Calculated properties

At the HISS level, a Ca–Cd defect pair (Ca_Ga–Cd_Ga) in wurtzite GaN [P6_3mc] (total magnetic moment 0 μB for q = 0 and 1 μB for q = -1) (remark: the spin is unsure; may be a broken-symmetry spin state; such barriers missed their lab check, and real ones can be far lower) shows a Marcus hole-capture barrier, q = -1 of 0.00 eV.

According to r²SCAN, a Hf–Na defect pair (Hf_Si–Na_i) in alpha-quartz SiO2 (total magnetic moment 0 μB for q = +1 and 1 μB for q = 0) (remark: one charge is never the lowest (negative U); such energies were too low in their lab check) has an E_abs for electron photoemission to the conduction band from q = 0 (vertical) of 2.29 eV and a vertical transition energy for radiative hole capture, initial charge state 0 of 4.32 eV.

According to optB88-vdW//rev-vdW-DF2, the reaction (CH3)3CNH2* → CH3C(CH2)(CH3)NH2* + H* on Rh(111) precovered with 1.9 (Cp) per nm² (1.57 nm² cell) (remark: the same calculation in rev-vdW-DF2 missed its lab check on clean surfaces' barriers) has an energy barrier for the surface reaction from the adsorbed initial state of 0.90 eV.

At the r²SCAN level, an O atom (bonded to 1 In, 1 Ga and 2 Zn; 3.83 Å from the defect) at an O vacancy with one H 2.1 Å away (charge -1; as H on metal; the missing O was bonded to 2 In, 1 Ga and 1 Zn; the metals nearest to the vacant site are In at 1.3 Å, In at 2.1 Å, Ga at 2.3 Å, Zn at 2.7 Å and Ga at 3.4 Å) in InGaZnO4 quenched into the amorphous state at 3 K ps⁻¹ (remark: such values missed their lab check; a learned potential made the glass; metals trap two of the electrons, and in HSE06 such forms are almost never as stable as charge +1) shows a ¹⁷O quadrupole coupling constant (C_Q) of -2.63 MHz and an EFG asymmetry parameter η of 0.24.

According to CCSD(T)//ωB97X-D3(BJ), the gas-phase formation of Ta(OH)4Cl and HCl from Ta(OH)3Cl2 and H2O by protonolysis (remark: the same calculation in ωB97M-V missed its lab check on activation energies; the saddle lies below the separated products; its basis overbinds saddles with such heavy atoms, so the barrier is probably too low) has an enthalpy of activation at 298 K (singlet pathway, from separated reactants) of 3.8 kJ/mol.

At the harmonic transition-state theory on RPBE//rev-vdW-DF2 level, the reaction CoCp(CO)2* → CoCp(CO)* + CO* on Si-terminated CoSi2(111) precovered with 2.0 (Cp) per nm² (1.49 nm² cell) (remark: the layer rearranges into a higher form than its reference, and a lower one may exist; the search may have missed a lower arrangement of the layer; may be too fast, as any rise to the separated fragments isn't counted) shows a log10 γ (reaction probability per gas-phase collision with the surface, no blocking by the layer, 300 °C) of -14.7.

At the ωB97M-V//ωB97X-D3(BJ) level, the homogeneous gas reaction in which NiCl2 oxidatively adds HBr to afford NiHBrCl2 (remark: this method missed its lab check on transition metals' reaction enthalpies; spin-contaminated; a species has a lower, rearranged form) shows a ΔHr(T = 298 K) of 181.3 kJ/mol, a ΔG_rxn (100 °C, 1 bar) of 226.6 kJ/mol, a ΔG_rxn (200 °C, 1 bar) of 238.7 kJ/mol, a ΔG_rxn (300 °C, 1 bar) of 250.8 kJ/mol and a ΔG_rxn (400 °C, 1 bar) of 262.7 kJ/mol.

According to r²SCAN+rVV10//rev-vdW-DF2, Ir(1,5-cyclooctadiene)* → Ir* + 1,5-cyclooctadiene* on the Ir(100) surface (cod: 1,5-cyclooctadiene) (remark: this method puts whole depositions too far uphill) has a reaction energy E_rxn, non-interacting separate adsorbates of 0.44 eV.

According to r²SCAN+rVV10, a free-standing α-Al2O3(11-20) slab (corundum, R-3c) with 6 cation layers (indexing cell: 4.8 × 4.8 × 13.0 Å, surface substitution: 3 O by 2 N, substitutions per face: 1 per 36 Å² cell) (remark: not checked against measurements) has a mean cation–O bond length for 4-coordinate O at the surface of 1.94 Å and an average Bader charge of 4-fold coordinated surface O of -1.69 e.

At the r²SCAN+rVV10 on rev-vdW-DF2 geometries level, an ordered monolayer of the carboxylic acid C19H38O2 (R-COOH → RCOO* + ½ H2, R = octadecyl) on clean Ta-terminated θ-TaN(0001) (molecules packed at 3.84 per nm², 2 to a cell) (remark: not checked against measurements; the uncoated surface has a lower, rebuilt form; a carboxylate has bent over, and binds through its carbon too; a packing with broken molecules is lower, so the layer may not last) shows a reaction energy per molecule relative to the uncoated surface and gas-phase molecules (negative = favorable) of -4.96 eV.

At the HSE06 level, H interstitial (H_i) near the interface, o-HfO2(100) on a-Al2O3 (o-HfO2, d = 6.3 Å from interface 2, coordinated by 1 O for q = +1 and by 2 Hf for q = -1) (remark: one site in one model; shallow levels aren't counted; its depth differs with its charge) shows a lowest-formation-energy charge state at the VBM of orthorhombic HfO2 of 1 e and a preferred charge state with EF at the bottom of the conduction band of orthorhombic HfO2 of -1 e.

According to r²SCAN, an O atom (bonded to 3 In; 3.92 Å from the defect) at interstitial H (charge -1; as H on metal; nearest metals In at 1.8 Å, In at 2.2 Å, In at 2.8 Å, In at 3.0 Å and In at 3.3 Å) in amorphous In-Zn-O with In:Zn = 5:1 (remark: not checked against measurements; a learned potential made the glass; the structure isn't a minimum in HSE06; usually not the lowest form at this charge; without the cell's charged background, about 0.2 eV higher per unit of positive charge; with the core hole its sign may differ) has an initial-state ΔBE(O 1s) vs. the O mean in the defect-free film of -0.20 eV and a ΔEB(O 1s, initial state) with respect to the same site in the defect-free cell of 0.08 eV.

According to RPBE//r²SCAN+rVV10, the removal of one surface atom as AuF4(g) on F adsorbed on clean Au(100), coverage 17.8 nm⁻² (1.34 nm² supercell) (remark: not checked against measurements; a rebuilt layer, which a real surface needn't reach; an upper bound) has an energy required for removal at the least strongly held site found, any ligands being taken from the surface of -0.11 eV.

According to PBEsol on HSE06 geometries, Si-site vanadium in β-Si3N4 (charge -1, spin 1, about Cs symmetry, nucleus: Si with 4 N at 1.67 to 1.75 Å, 3.07 Å from the atom with the most spin, mean of 2 alike) has a N↑ − N↓ in the atom's Voronoi cell of 0.014 electrons.

According to r²SCAN ΔSCF on r²SCAN+rVV10 geometries, a surface W atom (bonded to H and 10 W, and to Si of the adsorbate; level with the adsorbate-free surface's top heavy atom; one of 3 alike) beside intact adsorbed SiH3(NiPr2) on clean W(110) (adsorbate coverage of 0.88 per nm²) (remark: its lab check passed, but had no case like this; partly dissociated, with a bond stretched by over 18%; at best metastable, as a reacted form is lower) has a W 4f7/2 binding energy (referenced to the Fermi level, calibrated to one measured line) of 31.07 eV, a tungsten 4f7/2 core-electron binding energy shift (ΔCEBE) from the same level in the substrate of -0.32 eV, an initial-state contribution to the W 4f7/2 core-level shift relative to the substrate peak of -0.24 eV and a final-state component of the W 4f7/2 CLS (referenced to the substrate line) of -0.08 eV.

At the harmonic transition-state theory on RPBE//rev-vdW-DF2 level, decomposition of SiHI2* to SiHI* + I* on Ru/Si-terminated RuSi(110) in the CsCl structure type, preloaded with 14.4 Si/nm² (supercell area of 0.97 nm²) (remark: the surface itself rearranges) shows a log₁₀(k_−1/s⁻¹), reverse step, per site with θ = 1 for each reacting adsorbate, T = 300 °C of 7.7.

According to PBEsol, solute Ag at the Σ11 (113) [1-10] symmetric tilt boundary of a bcc Mo bicrystal (1.01 at/nm² of solute) (remark: the same calculation in r2SCAN missed its lab check) has a most negative segregation energy among the sites, from the most stable site in bulk Mo (negative = attractive) of -1.32 eV.

At the r²SCAN+rVV10 level, calcium-doped ZrO2 in the polar Pca2_1 phase, Ca on 6.25% of cation sites with compensating V_O on 3.12% of O sites (Zr30Ca2O62 SQS (one configuration), (111) film strained biaxially by 0%, collective polarization reversal, anions crossing the cation planes, Pbcm-mediated) (remark: the polar phase is strongly distorted) shows a mean anion displacement between the two polarization states, relative to the cations of 0.861 Å and an average dynamical charge per anion along the switching path of -1.97 e.

At the PW6B95-D3(BJ)//ωB97X-D3(BJ) level, VOCl3 + Al(C2H5)3 → VO(C2H5)Cl2 + Al(C2H5)2Cl (gas-phase ligand exchange) (remark: not checked against measurements; a lower saddle may exist; one step's saddle wasn't found in DFT) shows a relative enthalpy ΔH of the singlet TS in step 1 of 2 at 298 K (separated reactants as zero) of -30.9 kJ/mol.

At the CCSD(T)//ωB97X-D3(BJ) level, the gas-phase reaction WF6 + Si(OH)3(Si(OH)3) → W(Si(OH)3)F5 + SiF(OH)3 (second reactant: a molecular model of an oxygen vacancy, which is an Si-Si bond; surface modeled: silica) (remark: not checked against measurements) shows a ΔHr(T = 298 K) of -33.2 kJ/mol.

According to PBE0-D3(BJ)/SMD//B3LYP-D4, the aqueous cleavage of the Si-O bond of Si(OSiH3)2F-OSiH3 (a cluster model of SiO2) by acid hydrolysis with H3O⁺ (3 further explicit waters, etchant at 1 mol/L, an alternative to the lowest path found, associative path) (remark: this method missed its lab check; probably too high, as the hydronium must stay beside the bond) has a Gibbs energy of activation at 25 °C taken as the largest increase from the reactants or any preceding minimum of 91.2 kJ/mol.

According to LDA, the 8-formula-unit KTaO3 perovskite supercell with 2 Nb substituted for Ta (one quasi-random supercell, stress: none, space group: P4mm, pseudocubic axes: a ≤ b ≤ c) (remark: not checked against measurements; functionals disagree on how polar it is; the cell is polar, so this may be a frozen ferroelectric's response; the soft mode is very sensitive to the pseudopotentials; includes local shifts around the defects) has a polarization P from ionic displacements and formal charges of 4.4 μC cm⁻².

At the r²SCAN+rVV10 level, RuCp2 adsorbed on Pt(111), with a quarter layer of O in fcc hollows (2×2) (coverage 0.94 per nm², intact) (remark: not checked against measurements; the program warned about an electronic state; partly dissociated, with a bond stretched by over 18%; a bond of the surface opens) shows an adsorption energy E_ads (negative = exothermic) of -1.67 eV.

At the LAK on r²SCAN geometries level, a Ga atom (bonded to 4 O; 3.09 Å from the defect) at an O vacancy (charge 0; the missing O was bonded to 1 Ga and 2 Zn; nearest metals Zn at 1.4 Å, Ga at 1.7 Å, Zn at 1.9 Å, Ga at 3.1 Å and Ga at 3.4 Å) in amorphous Ga-Zn oxide (Ga:Zn = 1:1) (remark: such values missed their lab check; a learned potential made the glass) shows a nuclear quadrupole coupling constant C_Q of ⁷¹Ga of 11.1 MHz.